At the r2SCAN meta-GGA level, BaIrPtO6 (P312) (remark: doubtful: the gap is so narrow that the bands may be crossed or inverted) shows a calculated band gap of 0.13 eV.
According to PBEsol+SOC, Nd2Ni4AlSi3 (P-4m2) has a calculated band gap of 0.00 eV.
According to HSE06 hybrid DFT, monoclinic fergusonite LuNbO4 (+1% uniaxial deformation along [010]) has a calculated band gap of 5.30 eV.
At the HSE06 hybrid DFT level, Ru3CoAgAl4 (Fmm2) (+3.6% biaxial strain in the (001) plane, other dimensions held) shows a calculated band gap of 0.00 eV.
Experiment gives GaS (P63/mmc) at ambient pressure a band gap of 2.5 eV. At the HSE06+D3 level, β-GaS (#194) (under an applied pressure of 2 GPa) shows a calculated band gap of 2.23 eV.
According to HSE06 hybrid DFT, Y2Si2O7 (#11) (+6.75% [001]/[010] shear strain) has a calculated band gap of 7.01 eV.
According to PBE0, Sr4Hf3O10 (I4/mmm) has a calculated band gap of 5.99 eV.
According to HISS, TiMo2AlC2 MAX phase has a calculated band gap of 0.00 eV.
According to DD-r²SCANH, X2-Sc2SiO5 (C2/c) (+1.5% biaxial strain in the (001) plane) has a calculated band gap of 7.42 eV.
At the GW (G0W0@r²SCAN) level, CO2 (#180) shows a calculated band gap of 9.63 eV.
According to HSE06 hybrid DFT, MgZnSn2P4O16 (#12) (biaxially strained by +1.5% in the (001) plane) has a calculated band gap of 4.66 eV.
According to DFT (PBEsol), La2Pt2SiGe3 (#38) (-3% uniaxial deformation along [001]) has a calculated band gap of 0.00 eV.
At the HSE06+D3(BJ) level, HfTiZrS3Se3 (#146) shows a calculated band gap of 0.97 eV.
At the HSE06 hybrid DFT level, SbBSe (R-3m) (+4.5% biaxial strain in the (0001) plane) shows a calculated band gap of 0.00 eV.
At the vdW-DF-cx level, RuNi6Cu (#123) shows a calculated band gap of 0.00 eV.
At the DFT (PBEsol) level, TiNb2Mo4 (#160) shows a calculated band gap of 0.00 eV.